When ScCdPt4 [F-43m] is calculated with r²SCAN, the lowest zone-centre optic mode frequency (negative when imaginary) is -40.55 1/cm. When Tl3TeBr [C2/m] (biaxially strained by +3% in the (100) plane, cell otherwise fixed) is calculated with r²SCAN, the lowest zone-centre optic mode frequency (negative when imaginary) is 14.60 1/cm.